Simulation summary

RPBE//r2SCAN+rVV10 predicts that the etch step (*Si)2(*SiCl)GeCl → the surface without it + GeCl2(g) (GeCl2 leaving, with its neighbour's Cl; Ge in place of the reacting Si atom) on Si(100)(2×1)-Cl, one Cl atop each dimer atom (1.18 nm² cell) (remark: not checked against measurements) has a ΔE to separated products, best site found of 3.37 eV. rev-vdW-DF2 predicts that the decomposition step of surface-bound cyclic C(CH)CHCHCHCH to cyclic C(C)CHCHCHCH plus adsorbed H on Rh(111) (remark: not checked against measurements) has a reaction energy relative to isolated adsorbed species, without coadsorbate interactions of -0.03 eV. r2SCAN+rVV10 predicts that the reaction [CH3O]* + HfCl4 → Cl* + [CH3O]HfCl3 at a full inhibitor layer of trimethoxy(propyl)silane (bound by Si(nPr)(OMe)3 → SiC5H13O2* + CH3O*; 1.7 per nm²) on bare TiN(100) (1.78 nm² cell) (remark: not checked against measurements; in the adsorbed product the ligand only bridges to the surface) has a reaction energy with the products still adsorbed, referenced to the separated reactants of -1.81 eV. r2SCAN+rVV10//rev-vdW-DF2 predicts that the reaction BH3* → BH2* + H* on W(110) (remark: not checked against measurements) has a reaction energy relative to isolated adsorbed species, without coadsorbate interactions of -0.39 eV. RPBE//rev-vdW-DF2 gives the reaction CH3C(CH3)NCCH* → CH3C(CH2)NCCH* + H* on Co/Si-terminated CoSi(100) (remark: not checked against measurements) a reaction energy relative to isolated adsorbed species, without coadsorbate interactions of 0.16 eV. optB88-vdW//rev-vdW-DF2 predicts that the reaction of adsorbed SiCl with adsorbed H to give adsorbed HCl and adsorbed Si on the Si-terminated (110) surface of Mo5Si3 (remark: not checked against measurements) has a reaction energy relative to isolated adsorbed species, without coadsorbate interactions of 1.82 eV. r2SCAN+rVV10 gives the reaction N-H* + WCl5 → N-WCl4* + HCl at a full inhibitor layer of acetylacetone (enol) (bound by Hacac + NH2* → C5H7O2* + NH3; 3.4 per nm²), less one molecule per cell, on amorphous Si3N4 with 4.3 NH2 and 4.3 NH per nm² (1.16 nm² cell) (remark: not checked against measurements; its edge-sharing tetrahedra may be unusually reactive; one patch of a glass that a learned potential made; the slab has a lower form) a reaction energy to the fully separated products, referenced to the separated reactants of -0.44 eV. rev-vdW-DF2//r2SCAN+rVV10 predicts that the etch step *AgCl + *Cl → AgCl2(g) (the Ag is an adatom, and takes Cl from the terrace) on Ag(111) with its terrace covered by 3.5 Cl per nm² (1.15 nm² cell) (remark: not checked against measurements; the product is barely a minimum) has a reaction energy excluding product desorption of -0.01 eV. r2SCAN+rVV10 predicts that the etch step *RuOCl2 + *Cl → RuOCl3(g) (the Ru is an adatom, and takes Cl from the terrace) on Ru(0001) with 1.0 Cl per nm² on its terrace (1.01 nm² cell) (remark: not checked against measurements; the open-shell product is less sure) has a reaction energy to the separated products of 6.52 eV and a desorption energy of the gas-phase product from its most stable adsorbed configuration found of 6.34 eV. RPBE//rev-vdW-DF2 predicts that the surface reaction BOC(CH3)(CHC(CH3)(O))(ads) → acac(ads) + B(ads) on Ir(111) (acac: acetylacetonate) (remark: not checked against measurements) has a reaction energy relative to isolated adsorbed species, without coadsorbate interactions of 0.99 eV. rev-vdW-DF2//r2SCAN+rVV10 predicts that the reaction BH2* → BH* + H* (decomposition of an adsorbed fragment; the group's H moves to a surface C atom that is two bonds from its site) at two neighbouring top atoms (C-BH2 and bare C) on otherwise H-covered 4H-SiC(000-1) (0.98 nm² cell) (remark: not checked against measurements) has a reaction energy (ΔE_rxn) of -0.01 eV. RPBE//r2SCAN+rVV10 gives the reaction Cl* + H* → HCl(g) (recombinative desorption) at neighbouring atoms of two dimers in one row (Si-Cl and Ge-H) on otherwise H-covered Si(001)-2×1 (2.36 nm² cell) (remark: not checked against measurements) a reaction energy to the separated products of 2.40 eV, a surface reaction energy excluding product desorption of 2.32 eV and an energy of desorption of the gaseous product of 0.07 eV. rev-vdW-DF2//r2SCAN+rVV10 predicts that the reaction Hf(NMe2)4 → Hf(NMe2)3* + NMe2* (Hf(NMe2)4 = tetrakis(dimethylamido)hafnium) at a full inhibitor layer of 3-hexyne (bound by hexyne → C6H9* + ½ H2; 2.7 per nm²) on Cu(111) (clean surface) (1.48 nm² cell) (remark: not checked against measurements) has a reaction energy with the products still adsorbed, referenced to the separated reactants of 1.31 eV. rev-vdW-DF2 gives the reaction SiH3OH* → SiH2OH* + H* on Mo(321) (remark: not checked against measurements) a reaction energy relative to isolated adsorbed species, without coadsorbate interactions of -1.01 eV. rev-vdW-DF2 predicts that the reaction CHCHC* → CHC* + CH* on Ni-terminated δ-Ni2Si(100) (axes b < a < c) (remark: not checked against measurements) has a reaction energy relative to isolated adsorbed species, without coadsorbate interactions of 1.14 eV. r2SCAN+rVV10//rev-vdW-DF2 predicts that the reaction AlCl* + H* → Al* + HCl* on Al/Sc-terminated Al3Sc(111) (remark: this method puts whole depositions too far uphill) has a reaction energy relative to isolated adsorbed species, without coadsorbate interactions of 1.90 eV. RPBE//rev-vdW-DF2 predicts that the reaction cyclo[CH(SiCl3)CHCHCHCH]* → cyclo[CH(SiCl2)CHCHCHCH]* + Cl* on Si-terminated Mo3Si(110) (remark: not checked against measurements) has a reaction energy relative to isolated adsorbed species, without coadsorbate interactions of -0.90 eV. rev-vdW-DF2 predicts that the reaction Cu(acac)* → Cu(CH3C(O)CHC(CH2)O)* + H* on Al-terminated θ-CuAl2(001) (acac: acetylacetonate) (remark: this method puts whole depositions too far uphill; the surface itself rearranges) has a reaction energy relative to isolated adsorbed species, without coadsorbate interactions of 0.48 eV. r2SCAN+rVV10 gives the reaction Hf(NMe2)4 → Hf(NMe2)3* + NMe2* (Hf(NMe2)4 = tetrakis(dimethylamido)hafnium) on amorphous Ta2O5 with 4.7 OH/nm² (1.27 nm² cell) (remark: not checked against measurements; one patch of a glass that a learned potential made; the slab has a lower form) a reaction energy with the products still adsorbed, referenced to the separated reactants of -2.02 eV. HSE06-D3(BJ)//r2SCAN+rVV10 predicts that the ligand transfer O* + SF4 → O-SF3* + F*, which hands F to a top In atom (originally bonded to 5 O) on bare bixbyite In2O3(111) (1.78 nm² cell) (remark: not checked against measurements; other bonds change too; the ligand ends on another atom) has a reaction energy relative to the separated reactants of -2.55 eV. HSE06-D3(BJ)//r2SCAN+rVV10 with a ωB97M-V cluster correction predicts that the reaction SiH2Cl* + H* → SiH2* + HCl(g) (elimination from an adsorbed fragment; the group's Cl leaves with the other site's H) at neighbouring atoms of two dimers in one row (Ge-SiH2Cl and Ge-H) on otherwise hydrogen-terminated Ge(001) 2x1 surface (2.56 nm² cell) (remark: not checked against measurements; the path's product lies well above the lowest) has a reaction energy to the separated products of 3.05 eV, a surface reaction energy excluding product desorption of 2.73 eV and an energy of desorption of the gaseous product of 0.32 eV. rev-vdW-DF2 predicts that the dissociation of adsorbed N(CH3)2 into adsorbed CH3NCH2 and H on Mo/N-terminated β-Mo2N(001) (remark: not checked against measurements) has a reaction energy relative to isolated adsorbed species, without coadsorbate interactions of -0.66 eV. RPBE//rev-vdW-DF2 gives the elementary step SiHOCH(CH2N(CH3)2)(CH3)* → SiH* + dmap* over Ni(111) (dmap: 1-dimethylamino-2-propoxide) (remark: not checked against measurements) a reaction energy relative to isolated adsorbed species, without coadsorbate interactions of 0.50 eV. RPBE//rev-vdW-DF2 gives the reaction Si2H6* → 2 SiH3* on Si-terminated C54-TiSi2(111) precovered with 4.4 CH3CH(CH3)O per nm² (1.36 nm² cell) (remark: not checked against measurements; the surface itself rearranges; the layer rearranges into a lower form than its reference; an adsorbed state may be short-lived; the layer has a lower arrangement that the search missed; the search may have missed a lower arrangement of the layer) a reaction energy relative to isolated adsorbed species, without coadsorbate interactions of 1.98 eV.